Calculated properties

S2W (P-6m2) by HSEsol -> effective mass of electrons 0.58 m0
Li5O4Ru (C2/m) by r²SCAN -> effective mass of electrons 1.90 m0
O2Si (I4/m), using the GeO2 cell parameters by r²SCAN -> effective mass of electrons 0.38 m0 [measured: O2Si (amorphous): electron mass = 0.5 m_e (film, tunnelling effective mass, thermally grown thin oxide, Fowler-Nordheim tunnelling)]
F2HIn (P6_3/mmc) by mBJ -> effective mass of electrons 0.73 m0
C4H10N4Se2 (P-1), at a pressure of 4 GPa by r²SCAN+D3(BJ) -> effective mass of electrons 1.88 m0
CdI2-type SiS2 (P-3m1), +6.75% shear strain between [0001] and [11-20] by r²SCAN -> effective mass of electrons 0.38 m0
C11H15CuCl2N2O2 (P1) by HSE06+D3(BJ) (remark: doubtful) -> effective mass of electrons 6.77 m0
Sc3Ga2Al3P8 (Cmm2), -1.6% biaxial strain in the (001) plane by r²SCAN -> effective mass of electrons 0.36 m0
B3Ba2N6NaSr2 (Fmmm) by revTPSS -> effective mass of electrons 0.38 m0
CaB4O7 (Cmcm), +2.4% biaxial strain in the (001) plane by r²SCAN -> effective mass of electrons 0.78 m0
LT-GePtTi, +1.2% shear, axes [001] and [110] by PBEsol (remark: doubtful) -> effective mass of electrons 0.54 m0
C3H3BrN2O3 (P2_1/m), -1% equibiaxial strain in (001) by rVV10 -> effective mass of electrons 3.81 m0
Cl2HgKNO3 (P6_3/mmc) by SG4 (remark: doubtful: it relaxed to a cell whose proportions differ from the given one's by over 8%) -> effective mass of electrons 1.06 m0
RhTeBr (R3m) by rVV10 -> effective mass of electrons 0.62 m0
NaSnCl3 (Cm) by TASK -> effective mass of electrons 0.94 m0
F8GaNb (Cmmm) by r²SCAN+D3(BJ) (remark: doubtful) -> effective mass of electrons 6.20 m0
CsYbO2 (R-3m) by mBJ -> effective mass of electrons 0.48 m0
As2Li4Sr (R-3m) by PBEsol+D3(BJ) -> effective mass of electrons 0.38 m0
HgK2SiTe4 (I-42m), +1.5% strain applied along the [001] axis by MVS -> effective mass of electrons 0.39 m0
BaMoO4 (I4_1/a), at a pressure of 16 GPa by PBEsol -> effective mass of electrons 1.87 m0
Cd3PbS2Te2 (R3m) by r²SCAN -> effective mass of electrons 0.21 m0
Ba2HfO9SrZr2 (P-3m1) by PBEsol -> effective mass of electrons 0.48 m0
C6Al2Cl10N2S4 (P-1), at 3 GPa by r²SCAN+D3(BJ) (remark: doubtful) -> effective mass of electrons 2.27 m0
AgAs2Na5S8 (Pm), -1.5% strain applied along the [010] axis by r²SCAN (remark: doubtful) -> effective mass of electrons 0.46 m0
C4H9NO4Se (Pc), at 3 GPa by LDA (remark: doubtful) -> effective mass of electrons 2.93 m0
AlBiO3 (P-3m1) by r²SCAN -> effective mass of electrons 0.40 m0
C2N4O4S3 (C2/c), -2% equibiaxial strain in (001) by rVV10 -> effective mass of electrons 2.60 m0
C4H3Cl2NS (P2_1/c), at a pressure of 1.5 GPa by MS2 -> effective mass of electrons 1.61 m0
InGeS3 (C2/m), at 0.5 GPa by mBJ -> effective mass of electrons 0.37 m0
C8H6O4S2W (P-1) by rVV10 -> effective mass of electrons 3.15 m0
InO4V (I4_1/a), +4.5% shear, axes [100] and [001] by PBEsol -> effective mass of electrons 1.12 m0
Al3BNP3 (Cm) by rSCAN -> effective mass of electrons 0.23 m0